Computed values

Ga₅In₂Sb₇ in No. 160
functional: HSE06
calculated bandgap: 0.29 eV